Computed values

According to DFT-r2SCAN, NiAg8 in I4/mmm (remark: without LO-TO splitting) has an ω_max(Γ) of 166 cm⁻¹.
According to DFT-PBEsol, Na2Be2PAs in P-6m2 has a cell volume per atom of 17.7 Å³ per atom.
According to DFT-PBEsol, Heusler HfPd2Sn in Fm-3m has an E_form of -0.74 eV per atom.
At the rSCAN level, Mg2NiAg in P4/mmm shows a density of states N(E) averaged over approximately EF ± 0.2 eV of 0.445 states/eV per atom and an average Fermi velocity of 6.566 10⁵ m/s.
According to SCAN+rVV10, Ga4AlN2As3 in R3m has a density of states N(E) averaged over approximately EF ± 0.2 eV of 0.057 states/eV per atom.
According to DFT-PBEsol, KInF2Cl2 in P4/mmm (remark: without LO-TO splitting) has an ω_max(Γ) of 508 cm⁻¹.
At the M08-SO level, NaInP2Se3S3 in P1 shows a calculated minimum direct band gap of 4.739 eV.
According to r2SCAN+D3(BJ), Na2HgSe2 in I4/mmm (remark: without LO-TO splitting) has an ω_max(Γ) of 261 cm⁻¹.